Simulation summary

- Sc5B4N2H2 in R-3m: DFT (r2SCAN) average surface energy γ_avg of the Wulff particle 1.11 J/m², fraction of the Wulff shape covered by the predominant {hkl} family 59 %, equilibrium crystal shape (ECS) flatness 3.48, elongation of the Wulff shape 1, sphericity of the Wulff shape 0.70, ΔEf (5 nm particle) -1.119 eV atom⁻¹
- KNaSr4Ti4Ta2N12 in P4/nmm: DFT (r2SCAN) average surface energy γ_avg of the Wulff particle 0.61 J/m², fraction of the Wulff shape covered by the predominant {hkl} family 68 %, equilibrium crystal shape (ECS) flatness 3.98, elongation of the Wulff shape 1, sphericity of the Wulff shape 0.66, ΔEf (5 nm particle) -1.298 eV atom⁻¹
- Hf2Zr6C7 in P4_332: DFT (r2SCAN) average surface energy γ_avg of the Wulff particle 1.84 J/m², equilibrium crystal shape (ECS) flatness 1, elongation of the Wulff shape 1, ΔEf (5 nm particle) -0.770 eV atom⁻¹
- Li2SO4 in Fd-3m: DFT (r2SCAN) (remark: with most of the surface rearranged) average surface energy γ_avg of the Wulff particle 0.29 J/m², fraction of the Wulff shape covered by the predominant {hkl} family 90 %, equilibrium crystal shape (ECS) flatness 1, elongation of the Wulff shape 1, sphericity of the Wulff shape 0.95, ΔEf (5 nm particle) -1.926 eV atom⁻¹
- Pb2AcBr2F5 in C2/m: r2SCAN+rVV10 average surface energy γ_avg of the Wulff particle 0.36 J/m², fraction of the Wulff shape covered by the predominant {hkl} family 54 %, equilibrium crystal shape (ECS) flatness 2.55, elongation of the Wulff shape 1.06, sphericity of the Wulff shape 0.79, ΔEf (5 nm particle) -2.878 eV atom⁻¹
- UReB4 in Cmmm: DFT (r2SCAN) average surface energy γ_avg of the Wulff particle 2.60 J/m², fraction of the Wulff shape covered by the predominant {hkl} family 45 %, equilibrium crystal shape (ECS) flatness 1.06, elongation of the Wulff shape 1.03, sphericity of the Wulff shape 0.94, ΔEf (5 nm particle) -0.364 eV atom⁻¹
- La5Ni2Ga2Si4ClF in R3m: r2SCAN+rVV10 average surface energy γ_avg of the Wulff particle 0.67 J/m², fraction of the Wulff shape covered by the predominant {hkl} family 59 %, equilibrium crystal shape (ECS) flatness 3.23, elongation of the Wulff shape 1, sphericity of the Wulff shape 0.74, ΔEf (5 nm particle) -1.112 eV atom⁻¹
- DyCu4Al8 in I4/mmm, face: (0 0 1): DFT (r2SCAN) average surface energy γ_avg of the Wulff particle 1.22 J/m², fraction of the Wulff shape covered by the predominant {hkl} family 35 %, equilibrium crystal shape (ECS) flatness 1, elongation of the Wulff shape 1.05, sphericity of the Wulff shape 0.95, ΔEf (5 nm particle) -0.201 eV atom⁻¹
- NaMgAl3TiSi2O12 in C2: DFT (r2SCAN) average surface energy γ_avg of the Wulff particle 0.63 J/m², fraction of the Wulff shape covered by the predominant {hkl} family 72 %
- ZrCuSi2 in P4/nmm: DFT (r2SCAN) average surface energy γ_avg of the Wulff particle 1.64 J/m², fraction of the Wulff shape covered by the predominant {hkl} family 40 %, equilibrium crystal shape (ECS) flatness 1, elongation of the Wulff shape 1.14, sphericity of the Wulff shape 0.94, ΔEf (5 nm particle) -0.335 eV atom⁻¹
- YB3O6 in Pbcn: DFT (r2SCAN) average surface energy γ_avg of the Wulff particle 0.81 J/m², fraction of the Wulff shape covered by the predominant {hkl} family 31 %, equilibrium crystal shape (ECS) flatness 1.12, elongation of the Wulff shape 1.34, sphericity of the Wulff shape 0.89, ΔEf (5 nm particle) -2.902 eV atom⁻¹
- HgIn2Se4 in I-4: r2SCAN+rVV10 average surface energy γ_avg of the Wulff particle 0.54 J/m², fraction of the Wulff shape covered by the predominant {hkl} family 52 %, equilibrium crystal shape (ECS) flatness 1, elongation of the Wulff shape 1.12, sphericity of the Wulff shape 0.94, ΔEf (5 nm particle) -0.451 eV atom⁻¹
- CsOs8Si6As2 in P4/mmm: DFT (r2SCAN) average surface energy γ_avg of the Wulff particle 0.67 J/m², fraction of the Wulff shape covered by the predominant {hkl} family 72 %, equilibrium crystal shape (ECS) flatness 5.27, elongation of the Wulff shape 1, sphericity of the Wulff shape 0.61, ΔEf (5 nm particle) -0.134 eV atom⁻¹
- BaNb2O6 in C2/m: DFT (r2SCAN) average surface energy γ_avg of the Wulff particle 0.66 J/m², fraction of the Wulff shape covered by the predominant {hkl} family 32 %, equilibrium crystal shape (ECS) flatness 1, elongation of the Wulff shape 1.28, sphericity of the Wulff shape 0.92, ΔEf (5 nm particle) -2.999 eV atom⁻¹
- Ru3Ir in Pm-3m: DFT (r2SCAN) average surface energy γ_avg of the Wulff particle 2.81 J/m², equilibrium crystal shape (ECS) flatness 1, elongation of the Wulff shape 1, sphericity of the Wulff shape 0.92, ΔEf (5 nm particle) 0.338 eV atom⁻¹
- CsTlTe2 in I4/mcm: r2SCAN+rVV10 average surface energy γ_avg of the Wulff particle 0.30 J/m², equilibrium crystal shape (ECS) flatness 1, elongation of the Wulff shape 1.3, sphericity of the Wulff shape 0.96, ΔEf (5 nm particle) -0.606 eV atom⁻¹
- Li2Si2O5 in Ccc2: DFT (r2SCAN) average surface energy γ_avg of the Wulff particle 0.89 J/m², fraction of the Wulff shape covered by the predominant {hkl} family 53 %, equilibrium crystal shape (ECS) flatness 2.29
- SrCa2BiN in P4/mmm, face: (0 0 1): DFT (PBEsol) (remark: with most of the surface rearranged) average surface energy γ_avg of the Wulff particle 0.88 J/m², fraction of the Wulff shape covered by the predominant {hkl} family 44 %, equilibrium crystal shape (ECS) flatness 1, elongation of the Wulff shape 1.03, sphericity of the Wulff shape 0.98, ΔEf (5 nm particle) -0.875 eV atom⁻¹
- Ba3PbO in Imma: r2SCAN+rVV10 average surface energy γ_avg of the Wulff particle 0.65 J/m², fraction of the Wulff shape covered by the predominant {hkl} family 47 %, equilibrium crystal shape (ECS) flatness 1.02, elongation of the Wulff shape 1.01, sphericity of the Wulff shape 0.95, ΔEf (5 nm particle) -1.479 eV atom⁻¹
- corundum-type V2O3 in R-3c: DFT (r2SCAN) average surface energy γ_avg of the Wulff particle 1.48 J/m², fraction of the Wulff shape covered by the predominant {hkl} family 41 %, equilibrium crystal shape (ECS) flatness 1, elongation of the Wulff shape 1.02, sphericity of the Wulff shape 0.95, ΔEf (5 nm particle) -2.537 eV atom⁻¹
- NaNbB2O6 in Cmc2_1: DFT (r2SCAN) average surface energy γ_avg of the Wulff particle 0.31 J/m², fraction of the Wulff shape covered by the predominant {hkl} family 72 %, equilibrium crystal shape (ECS) flatness 5.12, ΔEf (5 nm particle) -2.553 eV atom⁻¹
- B3AsO6 in P2_12_12_1: r2SCAN+rVV10 (remark: with most of the surface rearranged) average surface energy γ_avg of the Wulff particle 0.25 J/m², fraction of the Wulff shape covered by the predominant {hkl} family 69 %, equilibrium crystal shape (ECS) flatness 1.06, elongation of the Wulff shape 1.41, sphericity of the Wulff shape 0.82, ΔEf (5 nm particle) -2.178 eV atom⁻¹
- theta-Al2O3: DFT (r2SCAN) (remark: with most of the surface rearranged) average surface energy γ_avg of the Wulff particle 1.05 J/m², fraction of the Wulff shape covered by the predominant {hkl} family 47 %, equilibrium crystal shape (ECS) flatness 1.41, elongation of the Wulff shape 1.1, sphericity of the Wulff shape 0.81, ΔEf (5 nm particle) -3.197 eV atom⁻¹; vs experimental value: Al2O3 (phase not stated): mean surface energy 0.905 J/m² (face)
- orthorhombic SnSe in Pnma: r2SCAN+rVV10 average surface energy γ_avg of the Wulff particle 0.35 J/m², fraction of the Wulff shape covered by the predominant {hkl} family 32 %, equilibrium crystal shape (ECS) flatness 1.13, elongation of the Wulff shape 1.34, sphericity of the Wulff shape 0.89, ΔEf (5 nm particle) -0.399 eV atom⁻¹